{"formula": "NbO(SeO3)F", "sg": "Pca21", "xc": "r2SCAN+rVV10", "total magnetic moment per atom [μB per atom]": 0.00}
{"formula": "LiMgAlP2 (lithium magnesium aluminum phosphide)", "sg": "F-43m", "xc": "r2SCANh", "total magnetic moment per atom [μB per atom]": 0.00}
{"formula": "GeF4 (germanium(IV) fluoride)", "sg": "I-43m", "xc": "r²SCAN", "total magnetic moment per atom [μB per atom]": 0.00}
{"formula": "LaMg2GaO5", "sg": "I4/mcm", "xc": "r²SCAN", "total magnetic moment per atom [μB per atom]": 0.00}
{"formula": "MgPNS2", "sg": "P41", "xc": "r2SCAN+rVV10", "total magnetic moment per atom [μB per atom]": 0.00}
{"formula": "BiRhRuO6 (bismuth rhodium ruthenium oxide)", "sg": "C2", "xc": "r2SCAN+rVV10", "total magnetic moment per atom [μB per atom]": 0.00}
{"formula": "CuCoF3 (copper cobalt fluoride)", "sg": "P-1", "xc": "r2SCAN+U", "remark": "the magnetic order is undecided", "total magnetic moment per atom [μB per atom]": 0.01}
{"formula": "CaMnAl2O6 (calcium manganese aluminum oxide)", "sg": "Cmcm", "xc": "r2SCAN+U", "total magnetic moment per atom [μB per atom]": 0.00}
{"formula": "NiFe2O4 (NFO)", "sg": "P4122", "xc": "r2SCANh", "total magnetic moment per atom [μB per atom]": 0.29, "experiment": "NiFe2O4 (spinel, Fd-3m): saturation moment per atom 0.329 μB (low temperature)"}
{"formula": "CaRuInGe2 (calcium ruthenium indium germanide)", "sg": "P42/mmc", "xc": "r²SCAN", "total magnetic moment per atom [μB per atom]": 0.00}
{"formula": "Bi2Sc4Se9 (bismuth scandium selenide)", "sg": "C2/m", "xc": "r2SCAN+rVV10", "total magnetic moment per atom [μB per atom]": 0.00}
{"formula": "CoMn2O5 (cobalt manganese oxide)", "sg": "Cc", "xc": "r2SCAN+U", "total magnetic moment per atom [μB per atom]": 0.00}
{"formula": "Fe4Ir3Ga", "sg": "P-6m2", "xc": "r²SCAN", "total magnetic moment per atom [μB per atom]": 0.73}
{"formula": "MnFe2O4 (Mn ferrite)", "sg": "R-3", "xc": "r²SCAN", "total magnetic moment per atom [μB per atom]": 0.00, "experiment": "MnFe2O4 (spinel, Fd-3m): saturation moment per atom 0.641 μB (polycrystal, 4.2 K, quenched from 1150 C)"}
{"formula": "Fe3CoN (iron cobalt nitride)", "sg": "Pm-3m", "xc": "r²SCAN", "total magnetic moment per atom [μB per atom]": 1.98}
{"formula": "Ti7Mn8Ga", "sg": "P4mm", "xc": "r²SCAN", "total magnetic moment per atom [μB per atom]": 0.24}